Q: What does transition-state theory on r²SCAN+rVV10 give for bis(ethylcyclopentadienyl)ruthenium adsorbed on a full inhibitor layer of acetic acid (bound by AcOH + OH* → C2H3O2* + H2O; 3.4 per nm²) on non-crystalline SiO2 with 4.1 surface OH groups per square nanometer (1.45 nm² cell, gas at 10 Pa) (remark: not checked against measurements; one patch of a glass that a learned potential made; the slab has a lower form; with estimated vibrations)?
A: The log10 of the equilibrium fractional coverage by the intact molecule, ignoring reactions (250 °C) is -7.4.

Q: What does LAK on r²SCAN geometries give for the monoclinic β polymorph of Ga2O3 (C2/m) with O-site F doping (site fraction 5.56%, dopant density 3.2×10²¹/cm³) (periodic array of neutral dopants, site beside 3 Ga (1 of them tetrahedral), at the undoped r2SCAN lattice, site symmetry m, no spin-orbit coupling) (remark: the same calculation in HSE06 missed its lab check; another form is close in energy, and other methods may prefer it)?
A: The calculated change in the band gap on doping (between the host-like band edges) is -0.164 eV.

Task: estimate the TASK on r²SCAN+rVV10 geometries result for Ta-doped 2H-MoSe2 (P63/mmc, 12.5% of Mo sites substituted, 2.0×10²¹ cm⁻³) (bulk layered crystal, periodic array of neutral dopants, at the undoped r2SCAN+rVV10 lattice, no spin-orbit coupling) (remark: not checked against measurements).
Answer: magnetic moment per dopant 0.33 μB, magnetic moment on Ta 0.04 μB and magnetic moment on Ta's neighbors -0.01 μB

Q: What does r²SCAN+rVV10 on rescaled rev-vdW-DF2 geometries give for atomic F on the Al-terminated γ-TiAl(110) surface (indices of the four-atom cell, 1.5 F atoms/nm², most stable site) (remark: the same calculation in rev-vdW-DF2 missed its lab check on pure metals; the slab may have a lower magnetic state)?
A: The adsorption energy (F taken from gaseous HF minus ½ H2, negative if exothermic) is -1.61 eV.